{"formula": "Si0.5Ge0.5(100)-(2×1) with one H on each dimer atom, then O added at 0.8 per nm²", "case": "recoil ejection of SiH from the surface, kick along the outward normal to the group SiH as a whole, which has 1 Si-Si, 1 Si-Ge and 1 Si-O bonds to the surface and whose Si lies 1.38 Å below the highest atom, 1.22 nm² cell at 0 K, one trajectory after a recoil of 11.85 eV", "xc": "r²SCAN molecular dynamics", "force on SiH at 6.12 fs (positive back toward the surface) [eV/Å]": 4.80, "force on SiH at 12.2 fs (positive back toward the surface) [eV/Å]": 6.32, "force on SiH at 20.71 fs (positive back toward the surface) [eV/Å]": 4.37, "force on SiH at 29.8 fs (positive back toward the surface) [eV/Å]": 2.86, "force on SiH at 42.01 fs (positive back toward the surface) [eV/Å]": 1.63, "force on SiH at 57.04 fs (positive back toward the surface) [eV/Å]": 0.99}